Task: estimate the r2SCAN + SOC result for CsCl-type ScPd (remark: not checked against measurements).
Answer: Fermi surface area (both spin channels included) 38.5 Å⁻², average Fermi velocity 7.31 ×10⁵ m/s and density of states at the Fermi level 0.600 states/(eV atom)

Q: What does r2SCAN+rVV10 on r2SCAN geometries give for the recoil ejection of TiF from the surface of (100) surface of TiN, initially bare, with 5.6 fluorine atoms added per square nanometer (kick along the outward normal to the group TiF as a whole, which has 5 Ti-N bonds to the surface and whose Ti lies 1.79 Å below the highest atom, 0.71 nm² cell at 0 K) (remark: not checked against measurements)?
A: The energy required to fully detach neutral TiF without re-optimisation of either fragment is 8.55 eV.

Task: estimate the LAK result for Lu2AlSi2 (Immm) (r2SCAN structure, axes a < b < c).
Answer: resistivity–mean free path product for transport along a, constant-λ approximation 18.2 ×10⁻¹⁶ Ω m², ρλ along the b axis at constant λ 9.37 ×10⁻¹⁶ Ω m², resistivity–mean free path product for transport along c, constant-λ approximation 25.8 ×10⁻¹⁶ Ω m² and ρλ product (constant mean free path, from the direction-averaged conductivity) 15.0 ×10⁻¹⁶ Ω m²

Q: What does HSE give for a Si atom (bonded to 1 N at 1.72 Å and 2 Si at 2.29 to 2.32 Å; 1.7 Å from the defect's centre; 1.0 Å into the Si from the interface) at an N dangling bond (backed by two Si) (charge 0; spin moment 1 μB; 0.2 Å into the Si from the interface) in a stack of nitrided SiO2 layer on (110)-oriented Si (remark: one small model of the interface; the defect has rebonded away from its first site)?
A: The IAO partial charge on Si in the ground state is 0.36 e.

Q: What does binary-encounter-Bethe (BEB) theory on Hartree-Fock orbitals with an ωB97M-V threshold give for gaseous Ta(SiMe3)Cl4 (name: tetrachloro(trimethylsilyl)tantalum) (remark: not checked against measurements; Hartree-Fock's electronic state may differ from DFT's)?
A: The total electron ionization cross section at 70 eV is 27.4 Å², the total electron ionization cross section at 100 eV is 26.4 Å², the total electron ionization cross section at 200 eV is 20.6 Å², the total electron ionization cross section at 500 eV is 11.9 Å² and the total electron ionization cross section at 1000 eV is 7.17 Å².

Task: estimate the PBEsol (partly with r2SCAN force constants) + T-matrix and Boltzmann transport result for As_Al in zinc-blende AlP (F-43m) (charge +2, no free-carrier scattering) (remark: the same calculation in r2SCAN missed its lab check on dopants that give free carriers; the defect's scattering is probably a little low).
Answer: defect concentration giving Δκ_L/κ_L,0 = −10% at 300 K 1.3e+19 cm^-3 and defect concentration giving Δκ_L/κ_L,0 = −50% at 300 K 1.8e+20 cm^-3

Q: What does LDA on rescaled PBEsol geometries give for the non-close-packed step running along [11-2] on the (111) surface of Al (Fm-3m) (unreconstructed, one layer high, from the vicinal (132) surface with terraces 5.7 Å wide) (remark: rough, as it depends on the slab's thickness; such dipoles came out smaller than the few measured ones)?
A: The step dipole moment per repeat unit (positive when it reduces the work function) is -0.065 D.

Q: What does r²SCAN give for a single Bi atom inserted into an amorphous SiCN:H network with 39 at.% H (charge +2, mean over cells' lowest sites) (remark: the glass is a bond-switching model)?
A: The Bader charge of Bi is 1.04 e and the net magnetic moment (spin) is 1 Bohr magnetons.

Task: estimate the ωB97M-V/C-PCM//B3LYP-D4 result for the aqueous cleavage of the Si-N bond of Si(NH2)(OH)2-NH2 (a cluster model of silicon nitride) by HF2⁻ (3 further explicit waters, etchant at 1 mol/L, associative path) (remark: this method missed its lab check; ωB97M-V's Si-N barriers are far below those from measured etch rates).
Answer: activation free energy at 25 °C (largest rise from the reactants or any earlier minimum) 52.4 kJ/mol and log₁₀(k_TST/s⁻¹) per bond (25 °C, [etchant] = 1 M) 3.6

Q: What does optB88-vdW//r2SCAN+rVV10 give for the reaction Ru(dmbd)(CO)3 → Ru(dmbd)(CO)2* + CO* (Ru(dmbd)(CO)3 = tricarbonyl(2,3-dimethylbutadiene)ruthenium) at a full inhibitor layer of acetic acid (bound by AcOH → C2H3O2* + ½ H2; 7.6 per nm²), less one molecule per cell, on Ru(0001) (clean surface) (1.57 nm² cell) (remark: not checked against measurements; a higher saddle may lie on the way; from a constrained structure, not a true saddle; the inhibitors move aside, over an unknown barrier)?
A: The transition-state level, with the zero of energy at the separated reactants is 1.87 eV and the E_a from the adsorbed state is 2.51 eV.

Task: estimate the ωB97M-V//ωB97X-D3(BJ) result for the gas-phase ligand exchange ZnCl2 + Si2H6 → ZnHCl + SiH3SiH2Cl (remark: not checked against measurements).
Answer: Δ‡H at 298 K (singlet PES, referenced to separated reactants) 90.9 kJ/mol

Q: What does rev-vdW-DF2//r2SCAN+rVV10 give for bare GaN(10-10) with adsorbed AlMe2Cl (coverage 1.01 per nm², intact) (remark: not checked against measurements; counts from the monomer, though the vapour can be largely dimers; at best metastable, as a reacted form is lower in r2SCAN+rVV10)?
A: The E_ad (negative values indicate attraction to the surface) is -2.62 eV.

Q: What does RPBE//rev-vdW-DF2 give for H2O* + I* → HI* + OH* on δ-Ni2Si(100) (Ni termination, b < a < c) (remark: not checked against measurements)?
A: The ΔE_r (each adsorbed species calculated separately) is 1.25 eV.

Task: estimate the transition-state theory on ωB97M-V//PBE0-D3(BJ) result for the gas-phase reaction Si(NMe2)4 + NH3 → Si(NH2)(NMe2)3 + HNMe2 (remark: not checked against measurements; the barrier from the reactants' complex may be much higher).
Answer: log10(k′/s⁻¹), with k′ the pseudo-first-order rate constant at 100 Pa co-reactant and 200 °C -15.4, log10(k′/s⁻¹), with k′ the pseudo-first-order rate constant at 100 Pa co-reactant and 300 °C -12.3 and log10(k′/s⁻¹), with k′ the pseudo-first-order rate constant at 100 Pa co-reactant and 400 °C -10.1

Q: What does optB88-vdW//rev-vdW-DF2 give for Cu(cyclo[CH2CH2CHCHCH2CHCHCH]) adsorbed on Cu(111) (remark: the same calculation in rev-vdW-DF2 missed its lab check)?
A: The reaction energy of formation from solid copper, gaseous CH4 and gaseous H2 is 8.34 eV.

Task: estimate the DFT-LDA result for Zr-substituted polar orthorhombic HfO2 (75% of cation sites) with plane-by-plane dopant filling of adjacent cation planes normal to the Pca2_1 c axis (stress-free, Zr24Hf8O64 cell).
Answer: mean static dielectric constant at fixed strain 23.6, ε_a at fixed strain (static, long axis) 20.7, b-axis static k value at fixed strain 26.0 and clamped static relative permittivity along the polar axis c 24.2

Q: What does harmonic transition-state theory on rev-vdW-DF2 give for the reaction Al(C2H5)(Cp)* → Al(Cp)* + C2H5* on Al-terminated RuAl(100) (remark: this method missed its lab check on barriers)?
A: The log10 k_fwd (s⁻¹) at 200 °C is 6.9, the log10 k_fwd (s⁻¹) at 300 °C is 8.2, the log10 k_fwd (s⁻¹) at 400 °C is 9.2 and the log10(k_rev/s⁻¹) at 300 °C, per site at unit coverages is 10.3.

Q: What does r2SCAN+rVV10 give for CH4 adsorbed on Si(111) with monolayer CH3 termination of the top Si atoms (coverage 0.87 per nm², intact)?
A: The deformation energy of the surface is 0.00 eV, the adsorbate preparation energy is 0.00 eV, the ΔE_int of the deformed adsorbate and slab is -0.10 eV, the change in nonlocal dispersion energy on adsorption is -0.07 eV, the ΔZPVE upon adsorption is 0.02 eV and the largest harmonic wavenumber of the adsorbed species is 3147 cm-1.

Task: estimate the LAK on r2SCAN geometries result for a Ga atom (neighbours O at 1.81, 1.84 and 1.87 Å; nearest metal Ga at 2.80 Å; 1.69 Å from the defect) with the most spin in its sphere at an O vacancy (charge +1; the missing O was bonded to 3 Ga; nearest metals Ga at 1.7 Å, Ga at 1.9 Å, Ga at 2.3 Å, In at 3.5 Å and Ga at 3.7 Å) in amorphous indium-gallium oxide (1:5 In:Ga) (remark: not checked against measurements; a learned potential made the glass; the isotropic part lacks core polarization; this form is never the stable one in HSE06).
Answer: ⁶⁹Ga isotropic hyperfine coupling constant 1222 MHz, principal hyperfine parameter A_ii(⁶⁹Ga), smallest by absolute value 1152 MHz, ⁶⁹Ga HFC tensor principal value of intermediate magnitude 1155 MHz and ⁶⁹Ga hyperfine tensor eigenvalue of greatest magnitude 1361 MHz

Task: estimate the HSE06 on r2SCAN geometries result for a Zn atom (bonded to 4 O at 1.92 to 1.97 Å) in a-In–Ga–Zn–O with cation ratio In:Ga:Zn = 1:1:2 (defect-free, quenched sample 5) (remark: such values missed their lab check; a learned potential made the glass).
Answer: C_Q(⁶⁷Zn) 24.8 MHz

Task: estimate the ωB97X-D3(BJ) result for gaseous AlMe3(C2H4)⁻ (doublet, anion of: (ethylene)trimethylaluminium).
Answer: Hirshfeld charge of the aluminum atom 0.41 e, Hirshfeld charge q(CH3) of each methyl ligand -0.34 e, net charge on the bound ethylene molecule from Hirshfeld population analysis -0.40 e, Hirshfeld spin population ρ_spin(Al) 0.07, Hirshfeld spin population per CH3 ligand 0.02 and Hirshfeld spin population on the ethylene ligand 0.90

Task: estimate the ωB97M-V/C-PCM//B3LYP-D4 result for the aqueous oxidation of the Ge-Si bond of Ge(GeH3)(SiH3)(OH)-SiH3 (a cluster model of SiGe) by HO2⁻ (3 further explicit waters, etchant at 1 mol/L, multistep oxidation) (remark: this method missed its lab check).
Answer: Gibbs free energy of the product complex relative to the separated reactants at 25 °C -450.5 kJ/mol

Q: What does B2GP-PLYP-D3(BJ)//ωB97X-D3(BJ) give for electron-impact ion-pair formation from gas-phase SiH3OO producing O2⁻ and SiH3⁺ (parent molecule: silylperoxyl radical) (remark: not checked against measurements)?
A: The thermodynamic threshold (T = 0 K) is 9.66 eV.

Task: estimate the GGA-PBEsol result for perovskite-phase CaTiO3 with Zr occupying 2 of the Ti sites in 8 formula units (one quasi-random cell, stress-free, space group P1, pseudocubic axes a ≤ b ≤ c, single domain at 0 K and fixed strain) (remark: the same calculation in r2SCAN+rVV10 missed its lab check; a very soft mode makes the permittivity uncertain along one axis; functionals give different space groups; the cell is polar, so this may be a frozen ferroelectric's response; r2SCAN+rVV10 overestimates undoped CaTiO3's permittivity).
Answer: Tr(ε_static)/3 223, static dielectric constant ε_0 in the a direction 488, static dielectric constant along b 88.2 and static dielectric constant along c 93.4